DFT results

Formula & Symmetry & System & expt. & Theory & Remark & Result \\
\hline
O* + NH2* → OH* + NH* on Si-terminated CoSi2(111) & - & - & - & harmonic transition-state theory on r2SCAN+rVV10//rev-vdW-DF2 & the same calculation in rev-vdW-DF2 missed its lab check on barriers; a lower minimum lies just before the saddle & log10 of the forward rate constant in s⁻¹ (200 °C, per site at unit coverages) 6.0; log10 of the forward rate constant in s⁻¹ (300 °C, per site at unit coverages) 7.5; log10 of the forward rate constant in s⁻¹ (400 °C, per site at unit coverages) 8.6 \\
amorphous SiO2 surface with an OH density of 4.1 nm⁻² & - & reaction O-H* + Hf(NMe2)4 → O-Hf(NMe2)3* + HNMe2 (Hf(NMe2)4 = tetrakis(dimethylamido)hafnium) at a full inhibitor layer of butyltrihydroxysilane (bound by Si(nBu)(OH)3 + H* → SiC4H11O2* + H2O; 2.8 per nm²), 1.45 nm² periodic slab model & - & r2SCAN+rVV10 & not checked against measurements; an unconfirmed saddle; one patch of a glass that a learned potential made; the slab has a lower form & transition-state energy (relative to the separated reactants) -0.41 eV; activation barrier (from the adsorbed state) 0.98 eV \\
hcp Ru(0001) / 7.2 Cl atoms per nm² / CsCl-type RuAl(110) junction & - & stack given from the bottom up, 15/8 in-plane cell matching, maximum strain 2%, parallel close-packed rows & - & r²SCAN & this method missed its lab check; an idealized interface; the parted faces rebuild; it has moments that may be an artifact; a lower structure may exist & work of separation (at the weakest cut) 1.89 J/m² \\
singly charged C6H6N3 cation in the aqueous phase & - & singlet, protonated at ring N ×2; ligand, in any protonation state: benzotriazole & - & B3LYP-D4/C-PCM with 12 explicit outer waters & - & mean number of hydrogen bonds donated to the outer waters 2; mean number of hydrogen bonds accepted from the outer waters 1 \\
amorphous InGaZnO4 with a low mass density of 4.75 g cm⁻³ & - & Ga atom (bonded to 4 O; 3.21 Å from the defect) at interstitial H (charge +1; as a hydroxyl; nearest metals Ga at 2.4 Å, In at 2.6 Å, Zn at 2.8 Å, Ga at 3.2 Å and Zn at 3.3 Å) & - & LAK on r2SCAN geometries & such values missed their lab check; a learned potential made the glass & quadrupole coupling C_Q of ⁷¹Ga -17.4 MHz \\
clean TiN(100) & - & Hf atom (bonded to 4 Cl, and to N of the surface) of intact adsorbed HfCl4, adsorbed at a surface density of 0.86 × 10¹⁴ per cm² & - & r2SCAN+rVV10 & - & bond length Hf-Cl 2.45 Å; bond length Hf-N (to the surface) 2.02 Å; height above the adsorbate-free surface's top heavy atom 2.2 Å \\
bare (111) face of copper & - & reaction HfCp(NMe2)3 → C11H22HfN3* + H* (by C-H scission; HfCp(NMe2)3 = (cyclopentadienyl)tris(dimethylamido)hafnium) at a full inhibitor layer of benzotriazole (bound by benzotriazole → C6H4N3* + ½ H2; 4.7 per nm²), less one molecule per cell,, 1.48 nm² periodic slab model & - & r2SCAN+rVV10 & the inhibitors move aside, over an unknown barrier & reacting C-H distance at the transition state 1.75 Å; reacting H-Cu distance at the transition state 1.76 Å; reacting C-Cu distance at the transition state 3.33 Å \\
Si(100)-(2×1):H,OH in which every dimer carries one OH and one H and every OH sits on the same side of the row & - & etch step (*Si)2(*SiH)Si(OH) + H2O(g) + H2O(g) → (*Si)(*SiH)Si(OH)2 + *SiH + H2O(g) (H2O breaking the Si-Si back bond, with a second H2O as the proton's relay), in-plane supercell area: 1.18 nm2 & - & r2SCAN+rVV10 & - & Si-O distance at the transition state (a bond that the reaction forms) 1.69 Å; O-H distance at the transition state (a bond that the reaction forms) 1.00 Å; Si-H distance at the transition state (a bond that the reaction forms) 1.80 Å; O-H distance at the transition state (a bond that the reaction breaks, shorter of two) 1.22 Å; O-H distance at the transition state (a bond that the reaction breaks, longer of two) 1.58 Å; Si-Si distance at the transition state (a bond that the reaction breaks) 3.45 Å \\
the aqueous cleavage of the Si-Br bond of Si(SiH3)3-Br (a cluster model of silicon after a halogen's etch) by acid hydrolysis with H3O⁺ & - & 3 further explicit waters, etchant at 1 mol/L, associative path & - & DLPNO-CCSD(T)/CBS//B3LYP-D4 plus ωB97M-V/SMD solvation & this method missed its lab check; the change with temperature is unreliable; rough, as its top isn't a saddle; probably too high, as the hydronium must stay beside the bond & log10 of the Eyring rate per bond in s⁻¹ (80 °C, 1 mol/L of etchant) -3.9; log10 of the Eyring rate per bond in s⁻¹ (160 °C, 1 mol/L of etchant) -2.7 \\
AlN & - & Ru atom occupying an Al lattice site (Ru_Al), total magnetic moment 0 μB for q = +1 and 1 μB for q = 0 & - & HSE06 & such values missed their lab check & emission width at 0 K (electron capture at charge +1) 0.54 eV; emission width at 0 K (hole capture at charge 0) 0.54 eV \\
clean (001) surface of monoclinic HfO2 & - & ordered monolayer of the amine C10H6F17N (R-NH2 → RNH2*, R = 1H,1H,2H,2H-perfluorodecyl), grafting density 3.79 molecules/nm², 1 per simulation cell & - & r2SCAN+rVV10 on rev-vdW-DF2 geometries & not checked against measurements & reaction energy per molecule (from the uncoated surface and the gas, negative if favourable) -2.50 eV \\
combined attack of HF(aq) and H3O⁺(aq) that cleaves the Si–N bond in silicon nitride modeled as the cluster Si(NHSiH3)(NH2)2-NH2 & - & associative reaction path, 1 M etchant as a preformed complex, 3 added explicit waters & - & ωB97M-V/SMD//B3LYP-D4 & this method missed its lab check & electronic energy of the reactant complex relative to the separated reactants -102.6 kJ/mol; electronic energy of the first transition state relative to the separated reactants (Si-O forms) -98.6 kJ/mol; electronic energy of the first intermediate relative to the separated reactants (adduct) -138.3 kJ/mol; electronic energy of the second transition state relative to the separated reactants (2 H transfers) -133.2 kJ/mol; electronic energy of the second intermediate relative to the separated reactants (adduct) -161.9 kJ/mol; electronic energy of the third transition state relative to the separated reactants (2 H transfers) -143.4 kJ/mol \\
H2O precursor or reactant on an unpassivated cubic TaN (100) surface, distorted & - & molecular adsorption, coverage 0.65 nm⁻² & - & r2SCAN+rVV10 & the thin slab distorts; the surface is metastable, as it has a lower form; at best metastable, as a reacted form is lower in r2SCAN+rVV10 & net Bader charge on the adsorbate 0.00 e; work function change on adsorption -0.25 eV \\
the hcp Ru(0001) / Nb-terminated A15 Nb3Al(001) junction & - & listed from the bottom up, matched at 17:4 surface cells, strained by up to 1.6%, each crystal's close-packed rows turned from the last one's by 7° & - & RPBE & the same calculation in r2SCAN missed its lab check; an idealized interface & work of adhesion (between the lower Ru and the upper Nb3Al) 4.59 J/m² \\
the aqueous cleavage of the Si-O bond of Si(OH)2F-OSiH3 (a cluster model of SiO2) by HF & - & no further explicit waters, etchant at 1 mol/L, associative path & - & r2SCAN-D4/SMD//B3LYP-D4 & this method missed its lab check; in ωB97M-V/SMD it lies below a neighboring minimum, so is no barrier from that side; the vibrations don't confirm a saddle & Gibbs energy of the third transition state relative to the separated reactants (Si-O breaks, 25 °C) 18.6 kJ/mol \\
the reaction CH3N(CH2)CH3* → CH3N(CH2)CH2* + H* on Al/Rh-terminated RhAl(110) & - & - & - & harmonic transition-state theory on rev-vdW-DF2 & this method missed its lab check on barriers & log10 of the forward rate constant in s⁻¹ (200 °C) 6.1; log10 of the forward rate constant in s⁻¹ (300 °C) 7.3; log10 of the forward rate constant in s⁻¹ (400 °C) 8.1; log10 of the backward rate constant in s⁻¹ (300 °C, per site at unit coverages) 6.0 \\
gas-phase dissociation ZrCl(OEt)⁺ → Zr(OEt) + Cl⁺ & - & - & - & ωB97M-V//ωB97X-D3(BJ) & not checked against measurements & dissociation energy at 0 K 11.75 eV \\
cubic Al3Sc & Pm-3m, cubic & SISF on (111), rigid-body shift (1/3)[-1-12] & - & r²SCAN & rough & expansion normal to the fault -0.08 Å \\
SiIN(CH3)2* dissociation to N(CH3)2* and SiI* on the silicon-terminated hexagonal MoSi2(10-11) surface & - & - & - & optB88-vdW//rev-vdW-DF2 & not checked against measurements & reaction energy (each species adsorbed separately) -0.04 eV \\
graphite(0001) & - & one impact of a neutral 5 eV Ar atom, incident at 60° from the normal, on a line that passes 1.42 Å from C at the top and 1.17 Å from C at the top, slab at 0 K & - & r2SCAN molecular dynamics & not checked against measurements; one trajectory, not a mean & number of the slab's bonds left broken 0.00 \\
free-standing (001) slab of nonpolar orthorhombic (Pbcn) Hf0.5Zr0.5O2 with 6 cation layers & - & hkl relative to a 5.0 Å × 5.7 Å × 5.2 Å cell, alternating Hf and Zr cation planes, each surface covered with 2 H2O per 28 Å² cell & - & LDA on r2SCAN+rVV10 geometries & the same calculation in r2SCAN+rVV10 missed its lab check & surface energy (mean of both faces, relative to the crystal and free H2O at 0 K) -0.59 J/m²; energy change from the bare film (per H2O taken up, negative if favorable) -2.109 eV \\
rock salt AlN with Mg on 33.3% of the cation sites and Ta on 16.7% of the cation sites & - & stress-free, one quasi-random Al24Mg16Ta8N48 cell & - & PBEsol & the same calculation in r2SCAN+rVV10 missed its lab check & energy relative to the wurtzite phase -52.6 meV per formula unit \\
CN adsorbed on Ru(10-11) & - & - & - & rev-vdW-DF2 & this method missed its lab check & formation energy (against CH4(g), NH3(g) and H2(g)) 1.10 eV \\
gas-phase formation of SiCl3CH3 and AlH(CH3)2 from SiHCl3 and Al(CH3)3 via ligand exchange & - & - & - & ωB97M-V//ωB97X-D3(BJ) & - & Eckart tunneling factor at the highest transition state (100 °C) 1; Eckart tunneling factor at the highest transition state (200 °C) 1; Eckart tunneling factor at the highest transition state (300 °C) 1; Eckart tunneling factor at the highest transition state (400 °C) 1 \\
GaN & P63mc & (11-20) surface, wurtzite structure, 19.1 Å slab, relaxed in the 1×1 cell, cut between atomic planes 1.59 Å apart, with Ga and N outermost on both sides, for the outermost N atom & - & r²SCAN & - & outward displacement from the bulk site 0.01 Å; lateral displacement from the bulk site 0.01 Å; Bader charge -1.53 e; shortest N-Ga distance 1.835 Å \\
He + Al system (two neutral atoms in free space) & - & lowest-energy electronic solution found, classical scattering integral over the repulsive part of the pair potential, energy as E_CM & - & scalar-relativistic LDA & not checked against measurements & momentum-transfer cross section (at 100 eV) 1.10 Å²; momentum-transfer cross section (at 300 eV) 0.447 Å²; momentum-transfer cross section (at 1000 eV) 0.133 Å²; momentum-transfer cross section (at 3000 eV) 0.0380 Å² \\
CoSi & P213 & (310) surface, outer planes as cut: Si/Si/Co/Si at depths of 0.0/0.2/0.3/0.6 Å & CoSi (P213): work function 4.87 eV (polycrystal) & r2SCAN+rVV10//rev-vdW-DF2 & not checked against measurements & work function 4.84 eV \\
gaseous RuMe(CO)⁻ & - & triplet, anion of: carbonyl(methyl)ruthenium & - & ωB97X-D3(BJ) & a ground state's spin is unsure & zero-point energy 1.108 eV; highest harmonic wavenumber 3008 cm-1 \\
bromine-doped 2H-MoSe2 (P63/mmc) at a doping level of 5.0×10²⁰ atoms/cm³ (1.56% Se-site substitution) & - & neutral dopants periodically arranged in the layered bulk, cell fixed to the undoped r2SCAN+rVV10 one, spin-orbit interaction omitted & - & r2SCAN on r2SCAN+rVV10 geometries & not checked against measurements & dopant scattering potential for electrons (rms matrix element times cell volume, between states 1.10 Å⁻¹ apart and 0.02 eV from the band edge) 46 eV Å³ \\
zinc-blende BP & - & C atom occupying a P lattice site (C_P), q = -1, defect density 1×10²⁰ cm⁻³, without phonon-carrier scattering & - & HSE06 (partly with r2SCAN force constants) + T-matrix and Boltzmann transport & the same calculation in r2SCAN missed its lab check on dopants that give free carriers; from a small supercell, whose images affect the defect strongly & mean phonon-defect scattering rate from the mass change alone (1.5 THz) 0.012 ns⁻¹; mean phonon-defect scattering rate from the mass change alone (2 THz) 0.039 ns⁻¹; mean phonon-defect scattering rate from the mass change alone (3 THz) 0.20 ns⁻¹; mean phonon-defect scattering rate from the mass change alone (4 THz) 0.62 ns⁻¹; mean phonon-defect scattering rate from the mass change alone (6 THz) 3.5 ns⁻¹; mean phonon-defect scattering rate from the mass change alone (8 THz) 16 ns⁻¹ \\
SiOCN (amorphous, 11 at% H, model formula Si40O40N18C10H14) & - & one CO molecule, lowest-energy interstitial site of one cell, centre 3.09 Å from the nearest pristine host atom, shortest contact with the host C···H 2.60 Å, static configuration & - & r2SCAN+rVV10 & the glass is a bond-switching model; for the intact gas, which may also react with the glass & Bader charge of the molecule -0.01 e; bond length in the molecule 1.134 Å; largest displacement of an atom of the glass 0.16 Å; strain energy of the glass 0.01 eV \\
a free-standing (110) film of 4 cation layers cut from rutile (P42/mnm) GeO2 & - & 2×1 cell, with 4 H2O taken up on each face per 36 Å² cell & - & LDA on r2SCAN+rVV10 geometries & not checked against measurements; some molecules are loosely bound and turn easily; sensitive to the arrangement of H & magnitude of the difference between its faces' vacuum levels 0.01 eV \\